Within MACE-MPA-0 (machine-learned potential), La2 Ni1 Rh3 (space group #166) is found to have an elastic constant C44 of 25.81 GPa, a Poisson's ratio (Hill average) of 0.377, a longitudinal speed of sound in a polycrystal of 4.150 km/s, a transverse speed of sound in a polycrystal of 1.847 km/s and an elastic Debye temperature of 234.5 K.
Within DFT-PBEsol, B1 K1 O4 Ti1 (space group #82) (remark: doubtful: two programs disagree under PBEsol) is found to have an elastic constant C44 of -77.88 GPa.
Within BEEF-vdW, ordered In0.5Ga0.25Al0.25Sb (space group #115) is found to have an elastic constant C44 of 27.60 GPa, a Poisson's ratio (Hill average) of 0.266, a Vickers hardness (empirical estimate) of 3.257 GPa, a longitudinal speed of sound in a polycrystal of 3.686 km/s, a transverse speed of sound in a polycrystal of 2.081 km/s and an elastic Debye temperature of 213.0 K.
Within PET-OMat-S+D3(BJ) (machine-learned potential), N2 P1 Rb1 (space group #140) is found to have an elastic constant C44 of 14.02 GPa, a highest zone-centre vibration of the computed cell of 1374 cm⁻¹, an energy of mixing from RbN3 and RbP3 in the I4/mcm structure of 163.9 meV/atom, a Poisson's ratio (Hill average) of 0.289, a longitudinal speed of sound in a polycrystal of 3.280 km/s and a transverse speed of sound in a polycrystal of 1.787 km/s.
Co1 H2 Ti2 (space group #139) was studied in PET-OMat-S (machine-learned potential), where its elastic constant C44 equals 51.52 GPa, its Poisson's ratio (Hill average) equals 0.354, its longitudinal speed of sound in a polycrystal equals 6.357 km/s, its transverse speed of sound in a polycrystal equals 3.025 km/s and its elastic Debye temperature equals 476.2 K.
Al4 In1 N3 P2 (space group #160) was studied in PET-OMat-S (machine-learned potential), where its elastic constant C44 equals 47.33 GPa, its Poisson's ratio (Hill average) equals 0.289, its Vickers hardness (empirical estimate) equals 8.221 GPa, its longitudinal speed of sound in a polycrystal equals 7.204 km/s, its transverse speed of sound in a polycrystal equals 3.922 km/s and its elastic Debye temperature equals 524.4 K.
Mo4 Re2 Ta1 Ti1 (space group #166) was studied in PET-MAD-S 1.6 (machine-learned potential), where its elastic constant C44 equals 91.70 GPa, its Poisson's ratio (Hill average) equals 0.305, its longitudinal speed of sound in a polycrystal equals 4.892 km/s, its transverse speed of sound in a polycrystal equals 2.591 km/s and its elastic Debye temperature equals 345.2 K.
Within PET-OMat-S (machine-learned potential), ZrTi2Ni3Si3 (space group P3m1) is found to have an elastic constant C44 of 91.10 GPa, a Poisson's ratio (Hill average) of 0.262, a longitudinal speed of sound in a polycrystal of 7.147 km/s, a transverse speed of sound in a polycrystal of 4.060 km/s and an elastic Debye temperature of 543.9 K.
Within PET-OMat-S (machine-learned potential), ordered Rb0.8K0.2H (space group #166) is found to have an elastic constant C44 of 9.25 GPa, a Poisson's ratio (Hill average) of 0.187, a longitudinal speed of sound in a polycrystal of 3.093 km/s, a transverse speed of sound in a polycrystal of 1.920 km/s and an elastic Debye temperature of 210.7 K.
Cu1 Mo1 Ti2 (space group #225) was studied in DFT-PBEsol, where its elastic constant C44 equals 78.28 GPa, its Poisson's ratio (Hill average) equals 0.326, its longitudinal speed of sound in a polycrystal equals 5.947 km/s, its transverse speed of sound in a polycrystal equals 3.022 km/s and its elastic Debye temperature equals 413.0 K.
Al4 Cu1 W1 (space group #139) was studied in PET-MAD-S 1.6 (machine-learned potential), where its elastic constant C44 equals 75.36 GPa, its Poisson's ratio (Hill average) equals 0.277, its longitudinal speed of sound in a polycrystal equals 5.593 km/s, its transverse speed of sound in a polycrystal equals 3.105 km/s and its elastic Debye temperature equals 396.0 K.
Within PET-OMat-S (machine-learned potential), C1 Ge2 Si7 (space group #160) is found to have an elastic constant C44 of 54.42 GPa, a Poisson's ratio (Hill average) of 0.236, a Vickers hardness (empirical estimate) of 8.416 GPa, a longitudinal speed of sound in a polycrystal of 7.218 km/s, a transverse speed of sound in a polycrystal of 4.243 km/s and an elastic Debye temperature of 524.9 K.
Within HISS, VRu3 (space group Pm-3m) is found to have an elastic constant C44 of 214.0 GPa, a Poisson's ratio (Hill average) of 0.291, a longitudinal speed of sound in a polycrystal of 7.047 km/s, a transverse speed of sound in a polycrystal of 3.825 km/s and an elastic Debye temperature of 540.0 K.
Within PET-OMAD-S (machine-learned potential), Pb5S2Se3 (space group R-3m) is found to have an elastic constant C44 of 43.34 GPa, a Poisson's ratio (Hill average) of 0.297, a longitudinal speed of sound in a polycrystal of 3.155 km/s, a transverse speed of sound in a polycrystal of 1.696 km/s and an elastic Debye temperature of 187.2 K.
Cd1 O6 Ti1 W1 (space group #149) was studied in PET-OMAD-S+D3(BJ) (machine-learned potential), where its elastic constant C44 equals 45.22 GPa, its Poisson's ratio (Hill average) equals 0.322, its longitudinal speed of sound in a polycrystal equals 5.493 km/s, its transverse speed of sound in a polycrystal equals 2.817 km/s and its elastic Debye temperature equals 413.1 K.
Within DFT-PBEsol, F4 Tl2 Zn1 (space group #139) is found to have an elastic constant C44 of -1.17 GPa.
Within PET-OMat-S (machine-learned potential), W2Rh3Zn (space group P4/mmm) is found to have an elastic constant C44 of 142.8 GPa, a Poisson's ratio (Hill average) of 0.284, a longitudinal speed of sound in a polycrystal of 5.237 km/s, a transverse speed of sound in a polycrystal of 2.874 km/s and an elastic Debye temperature of 390.4 K.
Within SevenNet-0 (machine-learned potential), Ir1 Sc2 Ti3 (space group #166) (remark: doubtful: it relaxed to a cell whose proportions differ from the given one's by over 8%) is found to have an elastic constant C44 of 30.04 GPa, a Poisson's ratio (Hill average) of 0.430, a longitudinal speed of sound in a polycrystal of 4.831 km/s, a transverse speed of sound in a polycrystal of 1.696 km/s and an elastic Debye temperature of 216.9 K.
Within DFT-r2SCAN, Ag2 Ca1 La1 (space group #225) is found to have an elastic constant C44 of 22.71 GPa, a Poisson's ratio (Hill average) of 0.323, a longitudinal speed of sound in a polycrystal of 3.512 km/s, a transverse speed of sound in a polycrystal of 1.795 km/s and an elastic Debye temperature of 201.2 K.
Within PET-OMat-S (machine-learned potential), Cr7 Mo1 (space group #139) is found to have an elastic constant C44 of 91.94 GPa, a Poisson's ratio (Hill average) of 0.273, a longitudinal speed of sound in a polycrystal of 6.742 km/s, a transverse speed of sound in a polycrystal of 3.766 km/s and an elastic Debye temperature of 542.9 K.
Within PET-OMat-S (machine-learned potential), GaB2P2Sb (space group P3m1) is found to have an elastic constant C44 of 65.17 GPa, a Poisson's ratio (Hill average) of 0.216, a Vickers hardness (empirical estimate) of 10.48 GPa, a longitudinal speed of sound in a polycrystal of 6.518 km/s, a transverse speed of sound in a polycrystal of 3.921 km/s and an elastic Debye temperature of 503.5 K.
ordered Cd0.2Hg0.2Zn0.6Te (space group #160) was studied in Stillinger-Weber (force field), where its elastic constant C44 equals 15.54 GPa, its Poisson's ratio (Hill average) equals 0.328, its longitudinal speed of sound in a polycrystal equals 3.452 km/s, its transverse speed of sound in a polycrystal equals 1.748 km/s and its elastic Debye temperature equals 186.8 K.
Within PET-OMAD-S+D3(BJ) (machine-learned potential), K1 S1 Se1 Y1 (space group #160) is found to have an elastic constant C44 of 34.36 GPa, a Poisson's ratio (Hill average) of 0.234, a longitudinal speed of sound in a polycrystal of 4.717 km/s, a transverse speed of sound in a polycrystal of 2.780 km/s and an elastic Debye temperature of 312.4 K.
CaMgLaAg (space group P4mm) was studied in PET-OMat-S (machine-learned potential), where its elastic constant C44 equals 21.80 GPa, its Poisson's ratio (Hill average) equals 0.292, its longitudinal speed of sound in a polycrystal equals 3.517 km/s, its transverse speed of sound in a polycrystal equals 1.907 km/s and its elastic Debye temperature equals 206.1 K.